First-principles data

Co₂₀V₃B₆ in Fm3̄m, #225
functional: r²SCAN
average Bader charge of V: 1.19 e
average Bader charge of Co: -0.03 e
average Bader charge of B: -0.48 e

IrNa₄O₄ in I4/m, #87
functional: r²SCAN
average Bader charge of Na: 0.86 e
average Bader charge of Ir: 1.29 e
average Bader charge of O: -1.19 e

Ru in Fmm2, #42
functional: r²SCAN
average Bader charge of Ru: 0.00 e

melilite-type Al₃GdSrO₇ in Cmm2, #35
functional: r²SCAN
average Bader charge of Sr: 1.65 e
average Bader charge of Gd: 2.23 e
average Bader charge of Al: 2.55 e
average Bader charge of O: -1.65 e

Sn₃AgY in Pbcm, #57
functional: r²SCAN
average Bader charge of Y: 1.54 e
average Bader charge of Ag: -0.39 e
average Bader charge of Sn: -0.38 e

AlInMgS₄ in I4̄, #82
functional: r²SCAN
average Bader charge of Mg: 1.68 e
average Bader charge of In: 1.37 e
average Bader charge of Al: 2.35 e
average Bader charge of S: -1.35 e

CaYGa4 in I-4m2
functional: r²SCAN
average Bader charge of Ca: 1.38 e
average Bader charge of Y: 1.65 e
average Bader charge of Ga: -0.76 e

ZrCu₃Cs₂F₁₂ in P2₁/m, #11
functional: r2SCAN+U
average Bader charge of Cs: 0.94 e
average Bader charge of Cu: 1.46 e
average Bader charge of Zr: 2.87 e
average Bader charge of F: -0.76 e

GaNiDy₃Se₇ in P6₃, #173
functional: r²SCAN
average Bader charge of Dy: 1.91 e
average Bader charge of Ni: 0.68 e
average Bader charge of Ga: 1.09 e
average Bader charge of Se: -1.07 e

RhGaO₄ in P2₁/c, #14
functional: r²SCAN
average Bader charge of Ga: 2.04 e
average Bader charge of Rh: 1.86 e
average Bader charge of O: -0.97 e

TaSi in Immm
functional: r²SCAN
average Bader charge of Ta: 0.91 e
average Bader charge of Si: -0.91 e

Fe₄ZrSc₂Si₄ in Immm, #71
functional: r²SCAN
average Bader charge of Sc: 1.52 e
average Bader charge of Zr: 1.62 e
average Bader charge of Fe: -0.19 e
average Bader charge of Si: -0.97 e

SrSnAs₂O₈ in P3̄, #147
functional: r²SCAN
average Bader charge of Sr: 1.72 e
average Bader charge of Sn: 2.69 e
average Bader charge of As: 2.84 e
average Bader charge of O: -1.26 e

In₃SeBr₇ in P3m1, #156
functional: r2SCAN+rVV10
average Bader charge of In: 1.45 e
average Bader charge of Se: -0.69 e
average Bader charge of Br: -0.52 e

Pt₃Ca₄ in R3̄m, #166
functional: r²SCAN
average Bader charge of Ca: 1.33 e
average Bader charge of Pt: -1.78 e

AgRhSr₄ in C2/c, #15
functional: r²SCAN
average Bader charge of Sr: 1.05 e
average Bader charge of Rh: -2.17 e
average Bader charge of Ag: -2.04 e

TlBa₂Cu₂CmO₇ in Pmm2, #25
functional: r2SCAN+U
average Bader charge of Tl: 1.36 e
average Bader charge of Ba: 1.56 e
average Bader charge of Cu: 1.09 e
average QTAIM charge on Cm: 2.11 e
average Bader charge of O: -1.25 e

LaNiIrAl5 in Imm2
functional: r²SCAN
average Bader charge of La: 1.50 e
average Bader charge of Ni: -3.53 e
average Bader charge of Ir: -4.65 e
average Bader charge of Al: 1.34 e

Cu₇AgF₁₂ in R3̄, #148
functional: r2SCAN+U
average Bader charge of Ag: 0.80 e
average Bader charge of Cu: 1.17 e
average Bader charge of F: -0.75 e

Sr3La in P63/mmc
functional: r²SCAN
average Bader charge of Sr: 0.70 e
average Bader charge of La: -2.10 e

Bi₃Sr in C2/m, #12
functional: r2SCAN+rVV10
average Bader charge of Sr: 1.38 e
average Bader charge of Bi: -0.46 e

In₂YLaSe₄ in P2/m, #10
functional: r2SCAN+rVV10
average Bader charge of La: 1.80 e
average Bader charge of Y: 1.94 e
average Bader charge of In: 0.64 e
average Bader charge of Se: -1.25 e

C₁₄H₁₄ClN₃O₂ in P2₁, #4
functional: r2SCAN+rVV10
average Bader charge of C: 0.24 e
average Bader charge of H: 0.07 e
average Bader charge of O: -1.19 e
average Bader charge of N: -0.54 e
average Bader charge of Cl: -0.25 e

Na3In3SnS8 in R-3m
functional: r²SCAN
average Bader charge of Na: 0.87 e
average Bader charge of In: 1.47 e
average Bader charge of Sn: 1.70 e
average Bader charge of S: -1.09 e

BaSr3Mg2 in P4/mmm
functional: r²SCAN
average Bader charge of Ba: 0.31 e
average Bader charge of Sr: 0.84 e
average Bader charge of Mg: -1.41 e

RbK4At5 in Immm
functional: r2SCAN+rVV10
average Bader charge of Rb: 0.80 e
average Bader charge of K: 0.82 e
average Bader charge of At: -0.81 e

PtBa₂S₃ in Immm, #71
functional: r2SCAN+rVV10
average Bader charge of Ba: 1.47 e
average Bader charge of Pt: 0.17 e
average Bader charge of S: -1.03 e

C22H22N6O4 in P-1
functional: r2SCAN+rVV10
average Bader charge of C: 0.44 e
average Bader charge of H: 0.14 e
average Bader charge of O: -1.26 e
average Bader charge of N: -1.30 e

PdSc₃Ge₃ in C2/m, #12
functional: r²SCAN
average Bader charge of Sc: 1.53 e
average Bader charge of Pd: -0.98 e
average Bader charge of Ge: -1.20 e

SiB₆ in R3̄m, #166
functional: r²SCAN
average Bader charge of Si: 1.79 e
average Bader charge of B: -0.30 e

MnCr₄ in C2/m, #12
functional: r²SCAN
average Bader charge of Cr: 0.02 e
average Bader charge of Mn: -0.10 e

InAs₃ in R3̄m, #166
functional: r²SCAN
average Bader charge of In: 0.81 e
average Bader charge of As: -0.27 e